DFT results

formula & space group & system & method & remark & result & measured \\
\hline
CaTi2SnO6 & Fm-3m & - & DFT (PBEsol) & doubtful & orientationally averaged effective hole mass (harmonic average) 0.644 m_e & - \\
w-BN & - & under biaxial strain of -1.6% in the (11$\bar{2}$0) plane & GLLB-SC & - & conduction-band effective mass 0.42 m_e & - \\
ordered Si$_{0.5}$Ge$_{0.5}$ & #156 & 1 GPa & PBE0 & - & calculated band gap 1.7 eV & Si0.5Ge0.5 (alloy, amorphous): optical gap = 1.45 eV (film, hydrogenated a-Si,Ge:H, about 50 at.% Ge, glow discharge, Tauc plot) \\
InAlO3 & P63/mmc & - & DFT (PBEsol) & - & atomic volume 11 Å3/atom & - \\
Mn$_3$S$_4$ & #227 & under biaxial strain of +2.4% in the (111) plane & MACE-MPA-0 (machine-learned potential) & - & strain-induced change in total energy 4.269 meV/atom; mean in-plane normal stress in the tension-positive convention 1.463 GPa & - \\
HfZrC2 & R-3m & +3% biaxial strain in the (0001) plane & PET-MAD-S 1.6 (machine-learned potential) & - & atomic volume 13 Å3/atom & - \\
Sr$_2$ZrSnO$_6$ & #127 & - & DFT (PBE) & - & atomic volume 14 Å3/atom & - \\
beta′-AgZn & #221 & - & DFT (PBEsol) & - & bulk modulus B$_0$ 114 GPa & - \\